Within MVS, Au2RbPSe4 [I222] (+0.75% biaxial strain in the (001) plane) is found to have a directionally averaged hole effective mass (harmonic mean) of 0.671 m_0.

PtCo5MoTi [Pmm2] was studied in r2SCAN meta-GGA, where its mean atomic volume equals 11.8 Å³/atom.

Within DFT (PBEsol), ordered In0.5Al2.5As2Bi [P3m1] (on the lattice of InAl5As4Sb2) is found to have a G_Hill of 20.36 GPa, a Young's modulus (Voigt–Reuss–Hill average) of 55.11 GPa, an elastic tensor component C11 of 92.70 GPa, an elastic tensor component C12 of 50.45 GPa, an elastic tensor component C13 of 40.98 GPa and an elastic tensor component C33 of 116.1 GPa.

Within PET-MAD-S 1.6 (machine-learned potential), Zn3Mg3S4Se2 [P3m1] is found to have a bulk modulus of 61 GPa.

orthorhombic Ni3Ta was studied in DFT (PBEsol), where its DOS near EF (about ±0.2 eV) equals 0.618 states/eV per atom, its G_Hill equals 93.03 GPa, its Young's modulus (Voigt–Reuss–Hill average) equals 247.9 GPa, its Poisson's ratio νH in the Hill approximation equals 0.333, its polycrystalline longitudinal sound velocity equals 5.453 km/s and its isotropic aggregate VS equals 2.731 km/s.

GaAlPd5Ag [I4mm] was studied in PET-OMat-S (machine-learned potential), where its G_Hill equals 44.53 GPa, its Young's modulus (Voigt–Reuss–Hill average) equals 120.6 GPa, its elastic tensor component C11 equals 196.6 GPa, its elastic tensor component C12 equals 93.74 GPa, its elastic tensor component C13 equals 124.7 GPa and its elastic tensor component C33 equals 164.0 GPa.

Within r2SCAN meta-GGA, RuCs4O4 [C2/m] is found to have a mean atomic volume of 24.7 Å³/atom.

Within DFT-LDA, Rb3NiO2 [P42/mnm] (spins ferromagnetic) is found to have a net magnetic moment μ of 0.17 μB/atom.

PtRu2Ti3 [P4/mmm] (on the lattice of Sc3Ru2Pt) was studied in OFR2, where its DOS near EF (about ±0.2 eV) equals 1.028 states/eV per atom.

Hf3Ta4TiSi4 [Amm2] (+2% biaxial strain in the (001) plane, other dimensions held) was studied in r2SCAN-L, where its DOS near EF (about ±0.4 eV) equals 0.546 states/eV per atom.

Within DFT-LDA, Pt7Cr [Fm-3m] (remark: doubtful) is found to have a spin polarization near EF of 30.46 %.

InTlNi4Hf4Sb2 [I-4] (on the lattice of Hf4Pt4TlInSb2) was studied in DFT (PBEsol) (remark: doubtful: the gap is so narrow that the bands may be inverted), where its electron band mass equals 0.53 m_0.